Compound, Space group, Functional, Remark, Energy of mixing from RhBiSe and RhBiS in the P213 structure [meV/atom]
Bi4Rh4S3Se, R3, AM05, doubtful: it includes the strain energy of another functional's geometry, 6.890